Computed values

At the PBEsol level, In2GaPSb2 in I-4m2 shows a lowest optical-branch frequency at the BZ center (negative for an imaginary mode) of 42.78 cm^-1. At the PET-OMAD-S (machine-learned potential) level, InGaSeTe in P4/mmm shows a lowest optical-branch frequency at the BZ center (negative for an imaginary mode) of -70.78 cm^-1.